Simulation summary

| Compound | Space group | Theory | Result |
|---|---|---|---|
| LaMgPd2Ga | I-4m2 | r²SCAN | EFG tensor eigenvalue Vzz for La 8.74 ×10²¹ V/m²; asymmetry parameter η of the La EFG tensor 0.00; size of the La NMR quadrupolar coupling CQ 43.5 MHz; La NQR frequency ν_NQR (highest line) 9.33 MHz; EFG tensor eigenvalue Vzz for Mg 0.07 ×10²¹ V/m²; asymmetry parameter η of the Mg EFG tensor 0.00 |
| MgAgAu2 | I4/mmm | r²SCAN | EFG tensor eigenvalue Vzz for Mg -0.15 ×10²¹ V/m²; asymmetry parameter η of the Mg EFG tensor 0.00; size of the Mg NMR quadrupolar coupling CQ 0.723 MHz; Mg NQR frequency ν_NQR (highest line) 0.217 MHz; EFG tensor eigenvalue Vzz for Ag -4.31 ×10²¹ V/m²; asymmetry parameter η of the Ag EFG tensor 0.00 |
| Mg7Sn | P-6m2 | r²SCAN | EFG tensor eigenvalue Vzz for Sn 3.33 ×10²¹ V/m²; asymmetry parameter η of the Sn EFG tensor 0.00 |
| TiNi3Pt4 | I4/mmm | r²SCAN | EFG tensor eigenvalue Vzz for Ti -2.25 ×10²¹ V/m²; asymmetry parameter η of the Ti EFG tensor 0.00; size of the Ti NMR quadrupolar coupling CQ 13.4 MHz; Ti NQR frequency ν_NQR (highest line) 2.88 MHz |